With r²SCAN+U, we obtain for BiNiCrO5 (P-1) a total magnetic moment per atom of 0.12 Bohr magnetons per atom.